{"formula": "rhombohedral Mg3Si9B36C", "sg": "R3m", "xc": "DFT (r2SCAN)", "rigidity modulus [GPa]": 128, "modulus of elasticity [GPa]": 306}
{"formula": "orthorhombic ZrTi3N4", "sg": "Cmmm", "xc": "DFT (r2SCAN)", "rigidity modulus [GPa]": 183, "modulus of elasticity [GPa]": 451}
{"formula": "triclinic Cu3H2Si4CO14", "sg": "P-1", "xc": "r2SCAN+U+rVV10", "rigidity modulus [GPa]": 31, "modulus of elasticity [GPa]": 79}
{"formula": "trigonal Bi4As2Te3", "sg": "P-3m1", "xc": "r2SCAN+D4", "rigidity modulus [GPa]": 21, "modulus of elasticity [GPa]": 53}
{"formula": "tetragonal cadmium dibromide", "sg": "I41/amd", "case": "no spin", "xc": "r2SCAN+rVV10", "rigidity modulus [GPa]": 11.1, "modulus of elasticity [GPa]": 28.5}
{"formula": "ScAlCO", "sg": "P63mc", "xc": "DFT (r2SCAN)", "rigidity modulus [GPa]": 128, "modulus of elasticity [GPa]": 312}
{"formula": "triclinic calcium dicarbide", "sg": "P-1", "xc": "DFT (r2SCAN)", "rigidity modulus [GPa]": 31, "modulus of elasticity [GPa]": 81}
{"formula": "orthorhombic MgIrO4", "sg": "Pnc2", "xc": "DFT (r2SCAN)", "rigidity modulus [GPa]": 89, "modulus of elasticity [GPa]": 226}
{"formula": "trigonal Sr7Ni2Pd15", "sg": "P-3m1", "xc": "DFT-PBEsol", "rigidity modulus [GPa]": 40, "modulus of elasticity [GPa]": 105}
{"formula": "Li3Be2(PO4)F4", "sg": "P-4", "xc": "DFT (r2SCAN)", "rigidity modulus [GPa]": 34, "modulus of elasticity [GPa]": 86}
{"formula": "orthorhombic ZrTiCr2Mn2", "sg": "Imm2", "xc": "DFT (r2SCAN)", "rigidity modulus [GPa]": 74, "modulus of elasticity [GPa]": 173}
{"formula": "cubic TaNb7Mn16Sn8", "sg": "F-43m", "xc": "DFT (r2SCAN)", "rigidity modulus [GPa]": 50, "modulus of elasticity [GPa]": 128}
{"formula": "tetragonal Cs2TlMnBr3Cl3", "sg": "I4/mmm", "xc": "r2SCAN+rVV10", "rigidity modulus [GPa]": 11, "modulus of elasticity [GPa]": 29}
{"formula": "monoclinic BeGe2Sb2", "sg": "C2/m", "xc": "DFT (r2SCAN)", "rigidity modulus [GPa]": 44, "modulus of elasticity [GPa]": 105}
{"formula": "tetragonal K2GaAlS4", "sg": "I-4", "xc": "DFT (r2SCAN)", "rigidity modulus [GPa]": 14, "modulus of elasticity [GPa]": 38}
{"formula": "orthorhombic MnNBr", "sg": "Pmmn", "xc": "r2SCAN+rVV10", "rigidity modulus [GPa]": 36, "modulus of elasticity [GPa]": 89}
{"formula": "tetragonal HfMoCo4Al2", "sg": "P4/mmm", "xc": "DFT (r2SCAN)", "rigidity modulus [GPa]": 109, "modulus of elasticity [GPa]": 275}
{"formula": "triclinic Ti2Si2O7", "sg": "P-1", "xc": "r2SCAN+U", "rigidity modulus [GPa]": 74, "modulus of elasticity [GPa]": 193}
{"formula": "cubic Zr3NbNi2", "sg": "Fd-3m", "xc": "DFT (r2SCAN)", "rigidity modulus [GPa]": 38, "modulus of elasticity [GPa]": 103}
{"formula": "MgSc2ZrO6", "sg": "Ibca", "xc": "DFT (r2SCAN)", "rigidity modulus [GPa]": 80, "modulus of elasticity [GPa]": 208}
{"formula": "tetragonal Fe4Ir", "sg": "I4/m", "xc": "DFT (r2SCAN)", "rigidity modulus [GPa]": 88, "modulus of elasticity [GPa]": 230}
{"formula": "trigonal Co4GeSi", "sg": "P3m1", "xc": "DFT (r2SCAN)", "rigidity modulus [GPa]": 76, "modulus of elasticity [GPa]": 202}
{"formula": "rhombohedral MnRu3Si4", "sg": "R3", "xc": "DFT (r2SCAN)", "rigidity modulus [GPa]": 111, "modulus of elasticity [GPa]": 281}
{"formula": "CdNi2O4", "sg": "I41/amd", "xc": "r2SCAN+U", "rigidity modulus [GPa]": 42, "modulus of elasticity [GPa]": 115}